Computed values

## CaCuO2 (space group P4/mmm), Te substituting for Cu, 1 in 8
r2SCAN+SOC results
ΔE$_{sub}$: 1.19 eV